DFT results

HSE06 gives W on In's site next to a vacancy of Ga in InGaZnO4 in P2/m (Ga and Zn ordered in rows, charge +1, spin 1/2, on the In site with 6 O at a mean 2.19 Å, about C1 symmetry) (remark: not fully relaxed) a net unpaired spin on all gallium atoms combined of -0.01 electrons, a net unpaired spin on all indium atoms combined of 0.00 electrons, a net unpaired spin on all oxygen atoms combined of 0.99 electrons, a net unpaired spin on all tungsten atoms combined of 0.00 electrons and a net unpaired spin on all zinc atoms combined of 0.02 electrons.
DD-PBE0 on HSE06 geometries gives a Ga vacancy defect in monoclinic Ga2O3 (q = 0, S = 1/2, 4-fold coordinated Ga site with a mean O–Ga distance of 1.84 Å, approximate C1 symmetry) (remark: this charge is never the stable one) a net unpaired spin on all gallium atoms combined of 0.00 electrons and a net unpaired spin on all oxygen atoms combined of 1.00 electrons.